Simulation summary

| crystal | symmetry | case | method | remark | result |
|---|---|---|---|---|---|
| Sc2SnAs | R-3m | - | DFT-r2SCAN | - | density of states N(E) averaged over approximately E$_F$ ± 0.4 eV 0.355 states/eV per atom |
| MgPdO$_3$ | R$\bar{3}$, rhombohedral | - | DFT-PBEsol | - | formation enthalpy -1.45 eV/atom |
| CrCuAl (001) | P4/nmm, tetragonal | 8.4 Å thin film | DFT-PBEsol | - | density of states N(E) averaged over approximately E$_F$ ± 0.2 eV 0.617 states/eV per atom |
| TiW$_2$NbO$_8$ | Cmm2, orthorhombic | - | DFT-PBEsol | - | density of states N(E) averaged over approximately E$_F$ ± 0.4 eV 0.379 states/eV per atom |
| Ag$_2$Cu$_5$Al$_5$ | P3m1, trigonal | $\mathrm{Ga_{Al}}$ (site 4 of 5), doped with 20% gallium | DFT-PBEsol | - | density of states N(E) averaged over approximately E$_F$ ± 0.4 eV 0.305 states/eV per atom |
| BiSb$_3$Te$_6$ (100) | Imm2, orthorhombic | 4.3 Å thin film | SCAN+rVV10 | doubtful: it includes the strain energy of another functional's geometry | E$_{surf}$ 0.30 J m-2 |
| CrCo$_2$Ge Heusler alloy | - | neutral $\mathrm{V_{Cr}}$, pure-element reservoirs, 32-atom supercell | MACE-MPA-0 (machine-learned potential) | - | formation energy 0.65 eV |
| Sc$_2$Pd$_2$Sn (100) | P4/mbm, tetragonal | 15.0 Å thin film | DFT-HSE06 | - | density of states N(E) averaged over approximately E$_F$ ± 0.2 eV 0.375 states/eV per atom |